At the r2SCAN+rVV10 level, Ni$_6$CoPt (space group P$\bar{6}$m2) shows a net magnetic moment μ of 0.84 μB/atom.

At the MACE-MPA-0 (machine-learned potential) level, NiPd3Cu2Sn2 (space group Pmmm) shows an isotropic aggregate V$_S$ of 2.149 km s⁻¹ and a θ$_D$^el of 289.4 K.

At the r²SCAN level, Ge$_3$Si$_2$C (space group I$\bar{4}$m2) shows an E$_{form}$ of 0.38 eV atom⁻¹.

According to PET-OMat-S (machine-learned potential), Li$_5$ReN$_4$(0 1 0) surface (space group Pmmn) (10.0 Å film) has a surface energy of 0.87 J m-2.